- Ni₂SeO₃ClF in #19, temperature: 300: HSE06 (remark: without scattering by spins) lattice thermal conductivity in its best direction at 300 K by the Boltzmann equation in HSE06 1.62 W/(m K), mean lattice thermal conductivity with one isotope of each element at 300 K by the Boltzmann equation in HSE06 1.41 W/(m K), lattice thermal conductivity along a at 300 K by the Boltzmann equation in HSE06 1.57 W/(m K), lattice thermal conductivity along b at 300 K by the Boltzmann equation in HSE06 1.62 W/(m K), lattice thermal conductivity along c at 300 K by the Boltzmann equation in HSE06 1.02 W/(m K)
- calcite LuBO₃ in #167, temperature: 300: HSE06 lattice thermal conductivity in its best direction at 300 K by the Boltzmann equation in HSE06 10.06 W/(m K), mean lattice thermal conductivity with one isotope of each element at 300 K by the Boltzmann equation in HSE06 9.70 W/(m K), share of the heat-carrying phonons' scattering that is by four-phonon collisions at 300 K by the Boltzmann equation in HSE06 4.7 %, free path beyond which half of the heat is carried at 300 K by the Boltzmann equation in HSE06 53.8 nm, lattice thermal conductivity along a at 300 K by the Boltzmann equation in HSE06 9.29 W/(m K), lattice thermal conductivity along b at 300 K by the Boltzmann equation in HSE06 9.29 W/(m K)